Simulation summary

Compound, Space group, Method, Result
Tl3Mn2Cl2F5, I4/mmm, r²SCAN+U+rVV10, Bader partial charge averaged over Tl sites 0.81 e; Bader partial charge averaged over Mn sites 1.62 e; Bader partial charge averaged over Cl sites -0.72 e; Bader partial charge averaged over F sites -0.84 e
La2Ni9Al16, Immm, DFT-r2SCAN, CIE 1976 lightness 76; color coordinate a* 1; b* 0.00; chroma C* 1